Relaxed structures from a DFT study of cyclo[CCHCH2CH2CHCHCH2CH] adsorbed on Pt(111)

They can include metastable forms and reference structures, such as a clean host or a free molecule. Learned potentials proposed many of the starting structures, and made any amorphous part.

A slab (C8H10Pt76), relaxed in rev-vdW-DF2 with the first 38 atoms held:
94
Lattice="12.1874 0 0 -6.0937 10.5546 0 0 0 25" pbc="T T F"
Pt 0 0 6
Pt 4.811 0.555 6
Pt 9.622 1.111 6
Pt 2.245 1.667 6
Pt 7.056 2.222 6
Pt -0.321 2.777 6
Pt 4.49 3.333 6
Pt 9.301 3.889 6
Pt 1.924 4.444 6
Pt 6.735 5 6
Pt -0.641 5.555 6
Pt 4.169 6.111 6
Pt -3.207 6.666 6
Pt 1.604 7.222 6
Pt 6.414 7.777 6
Pt -0.962 8.333 6
Pt 3.849 8.888 6
Pt -3.528 9.444 6
Pt 1.283 9.999 6
Pt 3.207 0.37 8.283
Pt 8.018 0.926 8.283
Pt 0.641 1.481 8.283
Pt 5.452 2.037 8.283
Pt 10.263 2.592 8.283
Pt 2.886 3.148 8.283
Pt 7.697 3.703 8.283
Pt 0.321 4.259 8.283
Pt 5.132 4.814 8.283
Pt -2.245 5.37 8.283
Pt 2.566 5.925 8.283
Pt 7.377 6.481 8.283
Pt 0 7.036 8.283
Pt 4.811 7.592 8.283
Pt -2.566 8.147 8.283
Pt 2.245 8.703 8.283
Pt -5.132 9.258 8.283
Pt -0.321 9.814 8.283
Pt 4.49 10.369 8.283
Pt 1.614 0.185 10.527
Pt 3.863 1.845 10.531
Pt 1.281 2.962 10.517
Pt 6.116 3.497 10.54
Pt 3.539 4.625 10.524
Pt 0.968 5.748 10.531
Pt 5.794 6.285 10.525
Pt -1.577 6.861 10.538
Pt 3.218 7.399 10.524
Pt -4.152 7.948 10.529
Pt 5.47 9.068 10.524
Pt -1.906 9.618 10.531
Pt 6.442 0.727 10.551
Pt 11.2 1.284 10.582
Pt 8.685 2.41 10.628
Pt -1.309 4.068 10.612
Pt 8.374 5.15 10.591
Pt 0.682 8.56 10.614
Pt 2.89 10.192 10.569
Pt 4.802 0.538 12.803
Pt 2.285 1.664 12.831
Pt 6.974 2.271 12.833
Pt -0.215 2.767 12.805
Pt 4.475 3.355 12.824
Pt 1.957 4.445 12.827
Pt 6.724 5.031 12.807
Pt -0.581 5.588 12.823
Pt 4.193 6.102 12.832
Pt -3.167 6.688 12.818
Pt 1.652 7.208 12.847
Pt 6.468 7.765 12.833
Pt 3.918 8.819 12.781
Pt -3.488 9.439 12.826
Pt -6.005 10.516 12.826
Pt -0.923 8.336 12.858
Pt 9.751 1.089 12.953
Pt 1.327 9.972 13.033
Pt 9.349 3.886 13.127
C 8.147 0.664 14.493
C 7.215 1.748 14.836
C 9.476 0.481 15.005
H 3.714 9.988 15.02
H 6.251 1.327 15.158
H -0.534 2.478 15.176
C 9.982 3.813 15.247
C 8.579 3.981 15.202
H -1.63 4.745 15.308
H 8.235 5.019 15.272
C 7.537 2.983 15.677
H 6.584 3.531 15.745
C -1.426 2.652 15.816
C 10.109 1.297 16.123
H 10.913 0.673 16.544
H 7.783 2.677 16.713
H -1.009 3.031 16.771
H 9.368 1.411 16.933

A slab (C8H10Pt76), relaxed in rev-vdW-DF2 with the first 38 atoms held:
94
Lattice="12.1874 0 0 -6.0937 10.5546 0 0 0 25" pbc="T T F"
Pt 0 0 6
Pt 4.811 0.555 6
Pt 9.622 1.111 6
Pt 2.245 1.667 6
Pt 7.056 2.222 6
Pt -0.321 2.777 6
Pt 4.49 3.333 6
Pt 9.301 3.889 6
Pt 1.924 4.444 6
Pt 6.735 5 6
Pt -0.641 5.555 6
Pt 4.169 6.111 6
Pt -3.207 6.666 6
Pt 1.604 7.222 6
Pt 6.414 7.777 6
Pt -0.962 8.333 6
Pt 3.849 8.888 6
Pt -3.528 9.444 6
Pt 1.283 9.999 6
Pt 3.207 0.37 8.283
Pt 8.018 0.926 8.283
Pt 0.641 1.481 8.283
Pt 5.452 2.037 8.283
Pt 10.263 2.592 8.283
Pt 2.886 3.148 8.283
Pt 7.697 3.703 8.283
Pt 0.321 4.259 8.283
Pt 5.132 4.814 8.283
Pt -2.245 5.37 8.283
Pt 2.566 5.925 8.283
Pt 7.377 6.481 8.283
Pt 0 7.036 8.283
Pt 4.811 7.592 8.283
Pt -2.566 8.147 8.283
Pt 2.245 8.703 8.283
Pt -5.132 9.258 8.283
Pt -0.321 9.814 8.283
Pt 4.49 10.369 8.283
Pt 6.404 0.734 10.538
Pt 6.086 3.489 10.527
Pt 3.534 4.628 10.529
Pt 8.354 5.16 10.522
Pt 0.985 5.752 10.533
Pt 5.779 6.269 10.517
Pt -1.586 6.84 10.527
Pt -4.149 7.954 10.519
Pt 0.659 8.52 10.536
Pt -1.918 9.629 10.529
Pt 1.582 0.183 10.619
Pt 11.248 1.274 10.602
Pt 3.792 1.831 10.597
Pt 8.677 2.372 10.561
Pt 1.29 2.951 10.559
Pt -1.254 4.04 10.56
Pt 3.241 7.45 10.603
Pt 5.457 9.069 10.556
Pt 2.904 10.183 10.567
Pt 4.808 0.554 12.849
Pt 7.032 2.22 12.837
Pt 4.488 3.313 12.836
Pt 9.309 3.899 12.822
Pt 1.958 4.468 12.805
Pt 6.753 4.95 12.824
Pt -0.614 5.567 12.819
Pt 4.191 6.085 12.835
Pt -3.158 6.627 12.827
Pt 1.629 7.229 12.846
Pt 6.475 7.643 12.751
Pt -0.922 8.322 12.827
Pt -3.421 9.382 12.827
Pt 1.277 10 12.828
Pt 9.583 1.181 12.897
Pt -0.297 2.797 12.904
Pt -5.945 10.423 12.94
Pt 3.853 8.885 13.01
Pt 2.197 1.673 13.086
C 4.753 10.017 14.472
C 10.155 0.703 14.859
H 6.194 8.484 14.854
C -0.025 2.483 14.964
C 6.008 9.566 14.977
C 1.363 1.906 15.072
H 2.059 2.72 15.332
H 0.013 3.535 15.294
H 9.201 0.492 15.37
H 2.614 0.228 15.549
C 10.893 1.855 15.562
H 10.156 2.673 15.616
C 1.693 0.693 15.938
C -5.445 10.145 16.168
H 11.086 1.57 16.616
H -4.914 9.31 16.652
H 1.968 1.088 16.936
H 5.992 10.484 16.897

A slab (C8H10Pt76), relaxed in rev-vdW-DF2 with the first 38 atoms held:
94
Lattice="12.1874 0 0 -6.0937 10.5546 0 0 0 25" pbc="T T F"
Pt 0 0 6
Pt 4.811 0.555 6
Pt 9.622 1.111 6
Pt 2.245 1.667 6
Pt 7.056 2.222 6
Pt -0.321 2.777 6
Pt 4.49 3.333 6
Pt 9.301 3.889 6
Pt 1.924 4.444 6
Pt 6.735 5 6
Pt -0.641 5.555 6
Pt 4.169 6.111 6
Pt -3.207 6.666 6
Pt 1.604 7.222 6
Pt 6.414 7.777 6
Pt -0.962 8.333 6
Pt 3.849 8.888 6
Pt -3.528 9.444 6
Pt 1.283 9.999 6
Pt 3.207 0.37 8.283
Pt 8.018 0.926 8.283
Pt 0.641 1.481 8.283
Pt 5.452 2.037 8.283
Pt 10.263 2.592 8.283
Pt 2.886 3.148 8.283
Pt 7.697 3.703 8.283
Pt 0.321 4.259 8.283
Pt 5.132 4.814 8.283
Pt -2.245 5.37 8.283
Pt 2.566 5.925 8.283
Pt 7.377 6.481 8.283
Pt 0 7.036 8.283
Pt 4.811 7.592 8.283
Pt -2.566 8.147 8.283
Pt 2.245 8.703 8.283
Pt -5.132 9.258 8.283
Pt -0.321 9.814 8.283
Pt 4.49 10.369 8.283
Pt 1.611 0.184 10.541
Pt 1.283 2.946 10.528
Pt 6.09 3.518 10.531
Pt 3.519 4.622 10.523
Pt 0.941 5.725 10.534
Pt 5.768 6.308 10.512
Pt -1.601 6.853 10.531
Pt 3.199 7.408 10.529
Pt -4.151 7.97 10.543
Pt 0.649 8.536 10.546
Pt 5.452 9.077 10.534
Pt 6.425 0.759 10.588
Pt 11.21 1.28 10.563
Pt 3.873 1.818 10.595
Pt 8.672 2.4 10.564
Pt -1.321 4.059 10.595
Pt 8.356 5.173 10.566
Pt -1.899 9.661 10.582
Pt 2.871 10.194 10.597
Pt 7.036 2.253 12.82
Pt -0.289 2.78 12.82
Pt 4.44 3.373 12.81
Pt 1.912 4.445 12.828
Pt 6.703 5.097 12.772
Pt -0.654 5.541 12.846
Pt 4.155 6.121 12.828
Pt -3.208 6.69 12.843
Pt 1.601 7.198 12.811
Pt 6.427 7.802 12.829
Pt -0.979 8.305 12.804
Pt 3.863 8.851 12.826
Pt -6.042 10.545 12.839
Pt 9.698 1.017 12.948
Pt 2.27 1.662 12.853
Pt -3.494 9.472 12.851
Pt 1.281 9.964 12.945
Pt 9.271 3.901 13.037
Pt 4.888 0.592 13.116
C 8.466 2.702 14.503
C 9.4 1.66 14.937
C 7.075 2.836 14.871
H 6.743 3.883 14.946
C 0.775 10.043 14.986
C 5.798 0.53 15.078
H 0.306 9.051 15.107
H 10.376 2.117 15.163
H 2.647 9.203 15.494
H 4.906 0.137 15.596
C 6.163 1.899 15.668
H 5.222 2.456 15.801
C 2.027 10.039 15.86
C 9.037 0.701 16.065
H 9.988 0.301 16.45
H 6.569 1.737 16.687
H 8.64 1.336 16.878
H 1.692 9.727 16.872
